First-principles data

Crystal, Symmetry, Method, V/N [Å³/atom]
ZnRhF₆, "P3, trigonal", r²SCAN, 12.1